Computed values

Calculations on polar orthorhombic (space group No. 29) ZrO$_{2}$ co-substituted with Y (3.12% of cation sites) and Sc (3.12% of cation sites) plus compensating O-site vacancies (1.56% of O sites) (stress-free, one quasi-random Zr30YScO63 cell) with r2SCAN yield a mean static relative permittivity at constant strain of 25.6, a static k value along the long a-axis at fixed strain of 21.6, a static dielectric constant along b at fixed strain of 27.2 and a static relative permittivity ε$_{r}$ along the polar c-axis at constant strain of 28.0.
Calculations on cyclo[C(CHCH)CHCHCHCH]* on Co(0001) with optB88-vdW//rev-vdW-DF2 (remark: the same calculation in rev-vdW-DF2 missed its lab check) yield a formation energy referenced to gas-phase CH$_{4}$ and H$_{2}$ of 6.57 eV.
Calculations on (30$\bar{3}$4)/(30$\bar{3}$4) symmetric tilt interface with common [1$\bar{2}$10] axis between two grains of hcp Zr with r2SCAN (remark: not checked against measurements; r2SCAN puts another bulk phase lower; may depend on the cell's size) yield a W$_{sep}$ of 2.92 J m-2.
Calculations on an In atom (bonded to 1 O at 2.25 Å and 3 As at 2.59 to 2.65 Å; bonded to the added O; 5.5 Å into the In0.5Ga0.5As from the interface) at O on As's site with added H (charge 0; 4.4 Å into the In0.5Ga0.5As from the interface) in a stack of Al$_{2}$O$_{3}$ on the As-terminated In$_{0.5}$Ga$_{0.5}$As(001) surface with PBEsol ΔSCF on HSE06 geometries (remark: atoms' shifts narrowly missed their lab check; one small model of the interface; the alloy is an ordered stand-in) yield an E$_{B}$(In 3d) − ⟨E$_{B}$⟩(In 3d inside defect-free In$_{0.5}$Ga$_{0.5}$As) of 0.29 eV, an initial-state contribution to the In 3d core-level shift relative to the mean line position inside defect-free In$_{0.5}$Ga$_{0.5}$As of 0.17 eV and a final-state shift ΔE$_{fin}$(In 3d) relative to the defect-free In$_{0.5}$Ga$_{0.5}$As interior mean of 0.12 eV.
Calculations on a surface Si vacancy on Si-terminated ZrSi$_{2}$(130) (C49 structure) (ideal cut, lowest-energy termination) with r2SCAN (remark: not checked against measurements; this ideal face wouldn't be stable in equilibrium) yield an effective formation energy, measured from the perfectly stoichiometric bulk crystal at 300 °C of -0.14 eV.
Calculations on the reaction MoCp2* + O* → Mo(cyclo[CCHCHCHCH])(Cp)* + OH* on Mo(111) with r2SCAN+rVV10//rev-vdW-DF2 (remark: the same calculation in rev-vdW-DF2 missed its lab check) yield an activation barrier with respect to the separately adsorbed reactants of 1.10 eV.
With scalar-relativistic LDA, we obtain for an isolated pair of neutral C and Hg atoms (lowest electronic state found, relative to the separate atoms) (remark: not checked against measurements) an interatomic potential at 1.8 Å of -1.103 eV and an interatomic potential at 2 Å of -1.537 eV.
With ωB97M-V//PBE0-D3(BJ), we obtain for the gas-phase reaction GaCl2(NHEt) → GaHCl2 + HN=CHMe (remark: not checked against measurements) a ΔH^‡(298 K), single step of 161.3 kJ/mol, a ΔG‡ (298 K, 1 bar), one step of 166 kJ/mol, a ΔG‡ (500 K, 1 bar), one step of 168 kJ/mol and a ΔG‡ (700 K, 1 bar), one step of 169 kJ/mol.
Calculations on thermal ALD of Al$_{3}$Ti on its own Al-terminated (110) face with the titanium precursor Ti(CH$_{3}$CH(CH$_{3}$)O)4 followed by the co-reactants Al(CH$_{3}$)$_{3}$ and then H$_{2}$ (doses: 10 Pa for 2 s then 100 Pa for 10 s then 100 Pa for 10 s, with 5 s purges) with a mean-field microkinetic model on RPBE//rev-vdW-DF2 (worse than guessing on published processes) (remark: this model missed its lab check; the model has no sink for the precursor's carbon, so any that stays limits growth; saturation is unsure, as dense layers rebuild the surface; no growth of Al3Ti; that may be false, as this functional puts deposition too far uphill) yield a net growth per cycle (GPC) of Al at 100 °C of 0.00 atoms/nm², a net growth per cycle (GPC) of Ti at 100 °C of 0.00 atoms/nm², a net growth per cycle (GPC) of Al at 300 °C of 0.00 atoms/nm² and a net growth per cycle (GPC) of Ti at 300 °C of 0.00 atoms/nm².
Calculations on the gas-phase ion-pair formation e⁻ + ZrCp(NMe2) → ZrCp⁺ + NMe2⁻ + e⁻ with r2SCAN-D4//ωB97X-D3(BJ) (remark: not checked against measurements) yield a thermochemical onset at 0 K of 8.70 eV.
Calculations on Ag at the Σ5 (310)[001] symmetric tilt grain boundary in fcc Cu (substituting for Cu, 1.24 solute atoms per nm²) with r2SCAN + Landauer transport (remark: this method missed its lab check on pure metals' clean boundaries) yield a RA_doped − RA_clean of 0.005 fΩ m², a Sharvin-corrected specific resistance of 0.159 fΩ m², an electron reflection coefficient R (mean) of 15.4 % and a Landauer conductance per unit cross-sectional area of 0.9686 ×10¹⁵ S/m².
With r2SCAN+rVV10//rev-vdW-DF2, we obtain for the reaction SiCl4* → SiCl3* + Cl* on Ru(0001) (remark: the same calculation in rev-vdW-DF2 missed its lab check) a transition-state energy relative to the adsorbed reactant of 0.52 eV and an E$_{TS}$ relative to the gas-phase reactant of -0.34 eV.
With LAK + Landauer transport, we obtain for Al-site Ti in the Σ5 (310)/[001] symmetric tilt GB of RuAl with the CsCl structure (3.55 solute atoms per nm²) (remark: the same calculation in r2SCAN missed its lab check on pure metals' clean boundaries; the solute hardly binds there; the solute's site lies off the boundary plane; may not be converged) a RA_doped − RA_clean of 0.14 fΩ m², a Sharvin-corrected specific resistance of 2.71 fΩ m², an electron reflection coefficient R (mean) of 77.9 % and a Landauer conductance per unit cross-sectional area of 0.2874 ×10¹⁵ S/m².
Calculations on the reaction O-H* + Hf(NMe2)4 → O-Hf(NMe2)3* + HNMe2 (Hf(NMe2)4 = tetrakis(dimethylamido)hafnium) at a full inhibitor layer of acetylacetone (enol) (bound by Hacac + OH* → C5H7O2* + H2O; 3.6 per nm²), less one molecule per cell, on OH-terminated amorphous Al$_{2}$O$_{3}$ (7.2 OH nm⁻²) (1.11 nm² cell, gas at 10 Pa) with transition-state theory on r2SCAN+rVV10 (remark: not checked against measurements; an unconfirmed saddle; one patch of a glass that a learned potential made; the separated products may be too high; the slab has a lower form; with estimated vibrations) yield a log10 of the net rate per site in s⁻¹ at 150 °C, ignoring competing reactions of -14.1, a log10 of the net rate per site in s⁻¹ at 250 °C, ignoring competing reactions of -12.9 and a log10 of the net rate per site in s⁻¹ at 350 °C, ignoring competing reactions of -12.0.
With ωB97X-D3(BJ), we obtain for the gas-phase oxidative addition Pt(CH3)2(cod) + CH3OH → PtH(CH3O)(CH3)2(cod) (cod: 1,5-cyclooctadiene) an entropy of the singlet transition state relative to the separated reactants at 298 K and 1 bar of -146.4 J/(mol K) and a ΔZPE‡ (singlet, relative to separated reactants) of -7.8 kJ/mol.
With r2SCAN, we obtain for an O atom (bonded to 2 In and 1 Zn; to 3 In and 1 Zn without the defect; 3.11 Å from the defect) at interstitial H (charge +1; as a hydroxyl; nearest metals Zn at 2.5 Å, Zn at 2.6 Å, In at 2.7 Å, In at 3.0 Å and Zn at 3.3 Å) in amorphous 5:1:6 indium-gallium-zinc oxide (remark: not checked against measurements; a learned potential made the glass; without the cell's charged background, about 0.2 eV higher per unit of positive charge; with the core hole its sign may differ) an initial-state contribution to the O 1s binding energy shift from the average over O atoms in the defect-free film of -0.34 eV and an O 1s binding energy shift in the initial-state approximation, relative to the same atom without the defect of -0.71 eV.
With LAK on r2SCAN geometries, we obtain for an O atom (neighbours Zn at 1.98 Å (which has 4 O), Zn at 2.04 Å (3 O), Zn at 2.06 Å (4 O), Zn at 2.09 Å (4 O); 3.1 Å from the defect) at an O vacancy holding one H (charge 0; as H on metal; the missing O was bonded to 2 Ga and 1 Zn; nearest metals Ga at 1.9 Å, Ga at 2.0 Å, Ga at 2.5 Å, Zn at 2.5 Å and Zn at 3.1 Å) in amorphous GaZnO_x (Ga/Zn = 1/5) (remark: not checked against measurements; a learned potential made the glass; this form is never the stable one in HSE06) a ¹⁷O a$_{iso}$ of -98.0 MHz, a smallest-magnitude principal component of the oxygen-17 hyperfine interaction of -73.0 MHz, a ¹⁷O hyperfine principal value (intermediate in magnitude) of -75.0 MHz and a principal ¹⁷O HFCC (largest in magnitude) of -146 MHz.
With PBEsol on HSE06 geometries, we obtain for a vacancy of C in 4H-SiC (space group P63mc) (4H polytype, charge -1, spin 1/2, on the quasi-cubic site of C, about Cs symmetry, nucleus: C with 4 Si at 1.86 to 1.89 Å, 1.88 Å from the atom with the most spin, mean of 2 alike) a carbon-13 contact hyperfine coupling of 5.55 MHz, an anisotropic ¹³C HFC A$_{aniso}$ (A∥ = A$_{iso}$ + 2A_aniso) of 1.75 MHz and an atomic spin population (Voronoi partitioning) of 0.017 electrons.
Calculations on the bond scission of adsorbed AlBr$_{3}$ that gives AlBr$_{2}$* and Br* on tungsten (110) with harmonic transition-state theory on rev-vdW-DF2 (remark: this method missed its lab check on barriers; a bond is so stretched that an adsorbate may be little more than its pieces) yield a log10 of the reverse rate coefficient in s⁻¹ per surface site at 300 °C, for unit coverages of the reacting species of 5.8.
With r2SCAN-D4/SMD//B3LYP-D4, we obtain for the aqueous cleavage of the Ge-Si bond of Ge(OSiH3)2(SiH3)-SiH3 (a cluster model of SiGe under its native oxide) by HF (3 further explicit waters, etchant at 1 mol/L, associative path) (remark: this method missed its lab check; in ωB97M-V/SMD it lies below a neighboring minimum, so is no barrier from that side) a free energy of activation from the separated reactants to the first transition state at 25 °C (Ge–F bond formation with 2 hydrogen transfers) of 34.3 kJ/mol.
With r2SCAN+rVV10, we obtain for zb-GaN:Er with Er on 8.33% of cation sites (stress-free, one quasi-random Ga44Er4N48 cell) (remark: not checked against measurements) a unit-cell parameter a of 4.547 Å.
Calculations on an isolated pair of neutral Zn and As atoms (lowest electronic state found, the interaction energy over the bare nuclei's repulsion) with scalar-relativistic r2SCAN (remark: not checked against measurements) yield a screening function at an interatomic distance of 1.2 Å of 0.00335, a screening function at an interatomic distance of 1.3 Å of 0.00231, a screening function at an interatomic distance of 1.4 Å of 0.00158, a screening function at an interatomic distance of 1.5 Å of 0.00106, a screening function at an interatomic distance of 1.6 Å of 0.000687 and a screening function at an interatomic distance of 1.8 Å of 0.000244.
With PW6B95-D3(BJ)//ωB97X-D3(BJ), we obtain for the product complex of the gas-phase ligand exchange SiH(N(CH3)2)3 + Al(CH3)3 → Si(CH3)(N(CH3)2)3 + AlH(CH3)2 (singlet) (remark: not checked against measurements) an enthalpy at 298 K with respect to the infinitely separated reactants of -98.3 kJ/mol.
With PW6B95-D3(BJ)//ωB97X-D3(BJ), we obtain for the protonolysis reaction Al(CH$_{3}$)$_{3}$(g) + HCl(g) → Al(CH$_{3}$)$_{2}$Cl(g) + CH$_{4}$(g) (remark: the same calculation in ωB97M-V missed its lab check on activation energies) an enthalpy of the singlet transition state relative to the separated reactants at 298 K of -7.5 kJ/mol.